With HSE06 hybrid DFT, we obtain for HfSe2S (space group P21/m) a calculated band-gap energy of 1.14 eV.